Calculated properties

compound  symmetry  system  theory  calculated minimum direct band gap [eV]
Sr₃Ga₃Ge₂TaO₁₄  P321  +3% biaxial strain in the (0001) plane  DFT (LDA)  3.417
CI₃F₃Si  C2/m  -  HSE06+D3  4.120